NbInNa2S4 in I-42m by the Bethe-Salpeter equation (on r2SCAN's bands) → E_b^BSE (lowest singlet exciton) 0.196 eV, splitting between the lowest singlet and the lowest bright exciton 29 meV
Rb4OCN2 in C2/m by the Bethe-Salpeter equation (on r2SCAN's bands) → E_b^BSE (lowest singlet exciton) 0.825 eV, splitting between the lowest singlet and the lowest bright exciton 0.000 meV, offset above S_1 of the lowest singlet exciton that is not optically dark 0.000 meV, total oscillator strength per unit volume of the lowest-energy bright exciton 0.20 per nm³, lowest bright exciton oscillator strength for optimally polarised light 0.6 per nm³, E(S_1) − E(T_1) 104.2 meV
BaSr2NiO4 in Immm by the Bethe-Salpeter equation (on r2SCAN's bands) → E_b^BSE (lowest singlet exciton) 1.959 eV, splitting between the lowest singlet and the lowest bright exciton 1444 meV, offset above S_1 of the lowest singlet exciton that is not optically dark 1435 meV, total oscillator strength per unit volume of the lowest-energy bright exciton 0.55 per nm³, lowest bright exciton oscillator strength for optimally polarised light 1.6 per nm³, E(S_1) − E(T_1) 679.5 meV
MgSb2O4 in P4_2/mbc by the Bethe-Salpeter equation (on r2SCAN's bands) → E_b^BSE (lowest singlet exciton) 0.464 eV, splitting between the lowest singlet and the lowest bright exciton 356 meV, offset above S_1 of the lowest singlet exciton that is not optically dark 254 meV, E(S_1) − E(T_1) 248.1 meV